[DFT-r2SCAN] EuAuAs(10-12) slab [P6_3/mmc, hexagonal], terminated by AuAs over 2 Eu: average surface stress (fxx + fyy)/2 (positive in tension) = 0.6 N/m
[r2SCAN with HSE06 band edges] Y4Ga2O9 [P2_1/c, monoclinic], missing Ga atom (VGa), at (0.09, 0.67, 0.39) on a 4e lattice site (remark: further charges may be stable): FWHM at 300 K of the luminescence from electron capture by a centre of charge -2 = 0.71 eV
[DFT-r2SCAN] Ti4VRh3 [I4/mmm], (101) surface, ending in half a plane of Rh over Ti and V: vacuum work function = 4.15 eV
[DFT-r2SCAN] Mo8P5(100) slab [Pm, monoclinic], terminated by half a layer of P over P and Mo: vacuum work function = 4.67 eV
[DFT-HSE06] beta-silicon nitride, Al substitutional on Si adjacent to a Hf substitutional on Si (AlSi–HfSi): (0/-1) level relative to the valence band maximum = 0.70 eV, (0/-1) level's depth below the conduction band minimum = 5.07 eV
[DFT-HSE06] K3GeO3(NH2) [P-1, triclinic], (001) surface plane, terminated by K over K and O, from the bulk band edges: electron affinity (EA) = -1.13 eV
[DFT-r2SCAN] Y3Rh2AgIn3 [P-62m], (11-20) surface, ending in 2 In over Rh2Ag and, on the other side, ending in In over 2 Y: mean surface excess energy per unit area = 1.28 J m⁻², mean tensile surface stress averaged over in-plane directions = 1.6 N/m
[r2SCAN+rVV10] Zr2Sb2S7(010) slab [Imm2, orthorhombic], terminated by S over Sb and 2 S, from the bulk band edges: IP = 6.12 eV
[r2SCAN with HSE06 band edges] calcium indate (CaIn2O4) [Fd-3m, cubic], Ni substitutional on In (NiIn): (+1/0) level relative to the valence band maximum = 1.84 eV, (+1/0) level's depth below the conduction band minimum = 1.72 eV, (0/-1) level relative to the valence band maximum = 2.32 eV, (0/-1) level's depth below the conduction band minimum = 1.24 eV
[r2SCAN+rVV10 with HSE06 band edges] CdI2-type zirconium diselenide, missing Se atom (VSe), in the growth environment that most promotes this defect (remark: further charges may be stable): E_f(q = +2, EF = E_VBM) = 0.46 eV, E_f(q = +1, EF = E_VBM) = 1.39 eV, E_f(q = 0, EF = E_VBM) = 2.35 eV
[r2SCAN+U] NiMgV2O7 [P2_1/c, monoclinic], configurationally random alloy: average nearest-neighbor distance d(Ni–O) = 2.06 angstrom, average nearest-neighbor distance d(Mg–O) = 2.08 angstrom
[DFT-HSE06] germanium (Ge), In on a lattice site adjacent to S on a lattice site (InGe–SGe) (remark: a level of In_Ge–S_Ge(-1) may be missing): (0/-1) level relative to the valence band maximum = 0.72 eV, (0/-1) level's depth below the conduction band minimum = 0.03 eV
[r2SCAN with HSE06 band edges] hexagonal InGaO3 [P6_3/mmc, hexagonal], missing Ga atom (VGa): number of unpaired electrons (q = +3) = 2, number of unpaired electrons (q = +1) = 0.00, number of unpaired electrons (q = 0) = 1, number of unpaired electrons (q = -2) = 1, number of unpaired electrons (q = -3) = 0.00
[r2SCAN with HSE06 band edges] ordered CuGaSe1.5S0.5 [C2, monoclinic], Se antisite on the S site (SeS), in the growth environment that most promotes this defect: E_f(q = 0, EF = E_VBM) = -0.03 eV
[DFT-r2SCAN] NbRh2Cu(100) slab [P4/mmm, tetragonal], terminated by RhCu over NbRh and, on the other side, terminated by NbRh over RhCu: mean surface excess energy per unit area = 2.41 J m⁻², mean tensile surface stress averaged over in-plane directions = 3.2 N/m
[DFT-r2SCAN] Ca4ScZn5(110) slab [P4/mmm, tetragonal], terminated by Ca4ScZn5 over Ca4ScZn5: γ_surf = 0.82 J m⁻²